First-principles data

* Sn atom occupying an Ru site in amorphous Ru72B28, mean value over the sites sampled: PBEsol on r2SCAN geometries (remark: the same calculation in r2SCAN missed its lab check; a learned potential made the glass; some hops differ from the host atom's; only 1 site gave a value; sites were chosen for an easy hop of the host's atom) activation energy of the vacancy hop relative to that of Ru itself (difference in barriers minus vacancy binding) -1.54 eV
* perovskite-phase CaTiO3 with La occupying 4 of the Ca sites and Sc occupying 4 of the Ti sites in 8 formula units, one quasi-random structure, cell and atomic positions fully optimized: r2SCAN+rVV10 (remark: not checked against measurements; the perovskite cell's tilts and polarity may come from its cation order) E_form from 0.5 perovskite-type CaTiO3 and 0.5 perovskite-type LaScO3 76.2 meV per formula unit
* monoclinic HfO2 (space group P2_1/c), Al incorporated on the Hf sublattice complexed with Nb incorporated on the Hf sublattice (Al(Hf)–Nb(Hf)), charge +1, spin 1/2, about C1 symmetry, nucleus: Al with 6 O at 1.84 to 2.09 Å, part of the defect, 2.07 Å from the atom with the most spin: HSE06 (remark: a lower, rearranged state exists; the sign means little, as η is near 1) ²⁷Al quadrupolar coupling constant -6.15 MHz, asymmetry parameter η 0.93
* amorphous hydrogenated silicon with 10 at.% hydrogen content (simulated as H12Si108), reaction Si-Si + H2S → Si-SH + H-Si of one molecule with one Si-Si bond, at one 2.45 Å bond picked for a low product, with the attacked Si bonded to 1 H and 3 Si, and the leaving Si to 4 Si at angles of 109°, 119° and 122° to the bond: r2SCAN on r2SCAN+rVV10 geometries (remark: the same calculation in r2SCAN+rVV10 missed its lab check on reaction energies; a learned potential made the glass; some cells of the glass have a lower form; includes a settling of the glass itself) reaction energy ΔE referenced to the isolated molecule and the bare glass, negative if favorable -1.64 eV
* α-quartz SiO2 (space group P3_221), Mg incorporated on the Si sublattice complexed with a K interstitial defect (Mg(Si)–K(i)), charge 0, spin 1/2, about C1 symmetry, nucleus: Mg with 4 O at 1.82 to 2.03 Å, part of the defect, 1.88 Å from the atom with the most spin: HSE06 (remark: HSE06, which gave the structure, may spread the hole too far) ²⁵Mg quadrupolar coupling constant CQ 21.3 MHz, asymmetry parameter η 0.45, atomic spin population (Voronoi partitioning) -0.007 electrons, local s-channel spin population (PAW-sphere projection) -0.002 electrons, l = 1 component of the spin population in the atom's PAW sphere -0.002 electrons, integrated d spin density inside the atomic PAW sphere -0.001 electrons
* a-InGaZnO4 surface at a coverage of 6.9 OH/nm², band of the Ga-O stretch of OH bonded to Ga (the higher in wavenumber of 2 such; one mode per cell) at the reacting site before the step O-H* + HfCl4 → O-HfCl3* + HCl, cell covering 1.2 square nanometres: r2SCAN+rVV10 (remark: such values missed their lab check in r2SCAN+rVV10; one small patch, and a learned potential made the glass) ν̃_harm 683 1/cm, harmonic frequency with H replaced by D 668 1/cm
* amorphous Nb2O5, reaction Nb-O + CH3OH → Nb-OCH3 + H-O of one molecule with one Nb-O bond, at one 1.83 Å bond picked as typical, with the attacked Nb bonded to 5 O, and the leaving O to 2 Nb at an angle of 136° to the bond: r2SCAN+rVV10 (remark: barely checked against measurements; a learned potential made the glass; other bonds change too; probably about 0.2 eV too low, to judge by coupled cluster on molecules; the search is unsure in glasses with a metal; the attacked bond doesn't fully break; includes a lasting rearrangement of the glass; the search may have missed a lower form) ΔE‡ (relative to the separated gas molecule and glass) 0.55 eV
* rearranged form of amorphous Si3N4 with F and NH, one impact of a neutral 5 eV H atom, incident along the normal, aimed at a point 0.1 Å from the highest Si atom, on a line that passes 0.69 Å from F 0.6 Å above the top and 0.10 Å from Si 0.8 Å below the top, slab at 0 K, depths below the host's highest atom, negative above it: r2SCAN molecular dynamics (remark: one trajectory, not a mean; a learned potential made the glass) projectile depth position (t = 54.1 fs) -2.90 angstrom
* the reaction CC(O)O* → CO2* + C* on Ru(10-15) precovered with 14.8 O per nm², 1.35 nm² cell: harmonic transition-state theory on optB88-vdW//rev-vdW-DF2 (remark: the same calculation in rev-vdW-DF2 missed its lab check on clean surfaces' barriers; the surface itself rearranges; the layer rearranges into a higher form than its reference, and a lower one may exist; the search may have missed a lower arrangement of the layer) log10 of the reverse rate coefficient in s⁻¹ per surface site at 300 °C, for unit coverages of the reacting species -7.0
* α-quartz GeO2 (space group P3121), Si on Ge's site next to Y on Ge's site, charge -1, C1 symmetry, atom: the defect's Si, with 4 O as neighbours: r²SCAN (remark: the structure may be metastable in r2SCAN) on-site force constant along the stiffest axis (all other atoms fixed) 54.1 eV/Å², middle eigenvalue of the on-site force-constant matrix with all other atoms held fixed 42.7 eV/Å², self-force constant along the softest principal axis with the rest of the lattice frozen 39.6 eV/Å²
* CuAl2 (space group I4/mcm), randomly placed Ga atoms on Al sites, 24.8 per 100 lattice sites, or 37% of the Al sites: r2SCAN on PBEsol geometries approx. Cu share of PDOS(EF) 43 %, approx. Al share of PDOS(EF) 22 %, approx. Ga share of PDOS(EF) 35 %
* ZnF2(110) with one added ZnF2 unit, ligand transfer F* + HCl → Cl* + HF, which hands Cl to the added Zn atom (originally bonded to 5 F), 1.65 nm² cell: ωB97M-V//r2SCAN+rVV10 (remark: not checked against measurements; the product has a lower form) energy of the separated products relative to the most strongly bound state found 1.03 eV